r2SCAN and HSE06 gives the gadolinium niobium oxide Gd3NbO7 (space group Pnma, no. 62) a highest longitudinal-optic (LO) polar mode frequency of 874 cm-1. r2SCAN and HSE06 gives Gd3CuSiS7 (space group P63, no. 173) a highest longitudinal-optic (LO) polar mode frequency of 572 cm-1. r2SCAN and r2SCAN+rVV10 gives C2H6BaN8O4 (space group C2/c) a highest longitudinal-optic (LO) polar mode frequency of 3576 cm-1. r2SCAN and HSE06 gives the thallium vanadium sulfide TlV5S8 (space group Cm, no. 8) a highest longitudinal-optic (LO) polar mode frequency of 412 cm-1. r2SCAN+U and HSE06 predicts that Nd2Co(SO4)2(TeO3)2 (space group P-1, no. 2) has a highest longitudinal-optic (LO) polar mode frequency of 1228 cm-1. r2SCAN predicts that K3ZnH5 (space group I4/mcm) has a highest longitudinal-optic (LO) polar mode frequency of 1558 cm-1. r2SCAN and r2SCAN+rVV10 gives Cd3Zn2TeSe4 (space group Imm2, no. 44) a highest longitudinal-optic (LO) polar mode frequency of 230 cm-1. r2SCAN gives Na5TbMo4O16 (space group I41/a) a highest longitudinal-optic (LO) polar mode frequency of 950 cm-1. r2SCAN predicts that YCuS2 (space group Pnma) has a highest longitudinal-optic (LO) polar mode frequency of 374 cm-1. r2SCAN gives the copper indium gallium sulfide Cu2InGaS4 (space group I-42m, no. 121) a highest longitudinal-optic (LO) polar mode frequency of 364 cm-1. r2SCAN predicts that the lithium lanthanum copper oxide LiLa4CuO8 (space group Cmmm, no. 65) has a highest longitudinal-optic (LO) polar mode frequency of 733 cm-1. r2SCAN+U and HSE06 predicts that the indium chromium fluoride InCrF6 (space group R-3, no. 148) has a highest longitudinal-optic (LO) polar mode frequency of 669 cm-1. r2SCAN and r2SCAN+rVV10 gives the magnesium cadmium selenide Mg3CdSe4 (space group P-43m, no. 215) a highest longitudinal-optic (LO) polar mode frequency of 333 cm-1. r2SCAN gives TaO(AsO4) (space group P4/n, no. 85) a highest longitudinal-optic (LO) polar mode frequency of 1023 cm-1. r2SCAN predicts that the yttrium bismuth oxide Y3Bi5O12 (space group I-43m, no. 217) has a highest longitudinal-optic (LO) polar mode frequency of 654 cm-1. r2SCAN gives La2Si2O7 (space group P21/c, no. 14) a highest longitudinal-optic (LO) polar mode frequency of 1082 cm-1. r2SCAN predicts that Ba(ClO4)2 (space group Fddd, no. 70) has a highest longitudinal-optic (LO) polar mode frequency of 1266 cm-1. r2SCAN predicts that the strontium tungsten oxide SrWO4 (space group P4/nbm, no. 125) has a highest longitudinal-optic (LO) polar mode frequency of 900 cm-1. r2SCAN predicts that NbO2F (space group Cc, no. 9) has a highest longitudinal-optic (LO) polar mode frequency of 1030 cm-1. r2SCAN gives MgScO(BO3) (space group Pnma, no. 62) a highest longitudinal-optic (LO) polar mode frequency of 1428 cm-1. r2SCAN+U and HSE06 gives the zinc scandium vanadium oxide ZnSc2VO6 (space group P1, no. 1) a highest longitudinal-optic (LO) polar mode frequency of 821 cm-1. r2SCAN predicts that Ag2PdSnF8 (space group P-1) has a highest longitudinal-optic (LO) polar mode frequency of 607 cm-1. r2SCAN and r2SCAN+rVV10 predicts that InSeF (space group C2/m, no. 12) has a highest longitudinal-optic (LO) polar mode frequency of 454 cm-1. r2SCAN predicts that Mg3SeS2 (space group Immm) has a highest longitudinal-optic (LO) polar mode frequency of 384 cm-1.